| crystal | case | theory | remark | result |
|---|---|---|---|---|
| HCOOH(ads) on CH$_{2}$CHCH$_{2}$-precovered Mo(321) with a CH$_{2}$CHCH$_{2}$ areal density of 2.7 × 10^14 cm⁻² | surface cell area 1.11 nm² | r2SCAN+rVV10//rev-vdW-DF2 | the same calculation in rev-vdW-DF2 missed its lab check on clean surfaces | adsorption energy (negative values indicate binding) -1.88 eV; shift in adsorption energy vs. the clean surface (positive if weaker) 0.17 eV |
| SiH(CH$_{3}$)$_{3}$* on Cl-precovered Ru(0001), 5.9 Cl nm⁻² | surface cell area 1.02 nm² | optB88-vdW//rev-vdW-DF2 | the same calculation in rev-vdW-DF2 missed its lab check on clean surfaces | adsorption energy (negative values indicate binding) -0.87 eV |